crystal  symmetry  case  theory  remark  result
In₂GaNAs₂  P3m1, #156  under 6 GPa pressure  DFT (PBE)  -  average DOS within approximately ±0.2 eV of the Fermi level 0.184 states/eV per atom
Cd4Pd3AuPb4  C222  -  DFT (PBEsol)  -  D_calc 11.52 g/cm3; mean nearest-neighbour distance 2.839 Å; lattice parameter along the a axis 9.497 Å; lattice constant b 9.646 Å; lattice parameter c 5.648 Å; mean Cd-site bond distance (CN = 15) 3.327 Å
CsRbSnI₆ (cesium rubidium tin iodide)  F-43m, #216  -  DFT (PBE)  without LO-TO splitting  highest phonon wavenumber at q = 0 (without LO–TO splitting) 150 cm-1
Sn₂C₃Si₃  Cm, #8  [001] axis strained by +2.25%, remaining dimensions unchanged  r2SCAN meta-GGA  -  average DOS within approximately ±0.2 eV of the Fermi level 0.126 states/eV per atom; strain energy E_s 6.365 meV per atom; uniaxial stress (+ tensile, − compressive) 5.908 GPa